Computed values

When VNi3 (P63/mmc) is calculated with HISS, the computed band gap is 0.00 eV.
When Ta2TiMoSi4 (Pmm2) is calculated with HSE06, the computed band gap is 0.00 eV.
We ran HSE06 on Fe2CoAlC (P4/mmm) (under 1.5 GPa) and found that its computed band gap is 0.00 eV.
We ran optPBE-vdW on Na2OsCl6 (R-3) (ε_biax = -1.5% in the (0001) plane, all other strains zero) (remark: doubtful) and found that its computed band gap is 0.00 eV.